First-principles data

[GGA-PBEsol] hcp Fe (P6_3/mmc, hexagonal), +1.5% biaxial strain in the (0001) plane, other dimensions held: avg. NN distance rNN = 2.389 Å, shortest Fe nearest-neighbour distance = 2.389 Å, d_max from Fe to its first coordination shell = 2.464 Å
[GGA-PBEsol] Rh2Co4CuAl7 (Amm2, orthorhombic), +5.4% shear strain between [100] and [010]: avg. NN distance rNN = 2.436 Å, shortest Rh nearest-neighbour distance = 2.438 Å, d_max from Rh to its first coordination shell = 2.956 Å
[GGA-PBEsol] Si2GeSn (Pmm2, orthorhombic), +3% shear strain between [100] and [001]: avg. NN distance rNN = 2.440 Å, shortest Ge nearest-neighbour distance = 2.431 Å, d_max from Ge to its first coordination shell = 2.611 Å
[GGA-PBEsol] SnGeSb4Te8 (Cm, monoclinic), +2.4% biaxial strain in the (001) plane, other dimensions held: avg. NN distance rNN = 2.884 Å, shortest Sn nearest-neighbour distance = 2.891 Å, d_max from Sn to its first coordination shell = 3.473 Å